Simulation summary

| compound | symmetry | system | theory | remark | result |
|---|---|---|---|---|---|
| Rh4CoGa5 | P4/mmm | (110) surface plane, 6.3 Å thin film | GGA-PBEsol | - | surface energy 1.57 J m-2 |
| Rh3Pd | I4/mmm | - | MACE-MPA-0 (machine-learned potential) | - | mean atomic volume 14.4 Å³ per atom |
| CaMg6Y2 | P-31m | Mg_{i}[0] center, 54-atom supercell, referenced to the pure elements | GGA-PBEsol | - | E_f 0.70 eV |
| Hf3MnIr2 | P4/mmm | (110) surface plane, 4.6 Å thin film | HSE03 | - | E_vac − E_F 4.12 eV |
| SrAu3Sn2 | C2/m | (001) surface plane, 13.2 Å thin film | GGA-PBEsol | - | surface energy 0.70 J m-2 |
| YBiC3N6 | R3c | - | CAM-B3LYP | doubtful: it includes the strain energy of another functional's geometry | formation energy referenced to the R-3c phases of Y2C3N6 and Bi2C3N6 -5.840 meV per atom |
| Nb2Cr3Si | P63/mmc | - | r²SCAN | - | a-axis length 4.831 Å; lattice parameter c 8.124 Å |
| AuGa2Se4 | P-42m | V_{Se}[0] center, 28-atom supercell, referenced to the pure elements | r2SCAN+SOC | doubtful: it includes the strain energy of another functional's geometry | E_f 1.27 eV |
| CrAs2 | Cmc21 | (110) surface plane, 8.8 Å thin film | GGA-PBEsol | doubtful | surface energy 1.49 J m-2 |
| CdHgSSe | P3m1 | (11-20) surface plane, 8.5 Å thin film | HSE | - | theoretical E_gap 2.08 eV |
| CdGeN2 | I-42d | Ga_{Cd} center, 1 of 10 replaced | r²SCAN | doubtful | substitutional energy 0.04 eV |
| AlB2PAs2 | Imm2 | - | GGA-PBEsol | - | polycrystalline longitudinal sound velocity 7.457 km/s; aggregate shear-wave velocity V_S 4.506 km/s; Debye characteristic temperature from elastic data 593.4 K |
| Y5Ir4In | P4/mmm | (110) surface, 4.7 Å film | HSE | doubtful | DOS within ~0.2 eV of E_F 0.365 states/eV per atom |
| PdPt3Ge2 | Pmc21 | - | GGA-PBEsol | - | K_0 196 GPa |
| Sc2ZrN3 | P-3m1 | (10-10) surface plane, 5.5 Å thin film | r²SCAN | - | surface energy 2.84 J m-2 |
| Mg4Pb4Te3SSe4 | P1 | - | r²SCAN | doubtful | electron effective mass 0.29 m₀ |